{"compound": "Ca2LaSiP", "space_group": "P4mm", "method": "SevenNet-0 (machine-learned potential)", "lowest optical phonon at the zone centre (negative if imaginary) [cm⁻¹]": 28.86}